First-principles data

We ran optB88-vdW on the (110) face of Ta2O5 (space group Cmmm) (11.1 Å thin film) and found that its VBM depth below vacuum is 6.5 eV. When La2MnFeSn2 (space group P-4m2) is calculated with GGA-PBE, the magnetic moment is 1.0 μ_B/atom.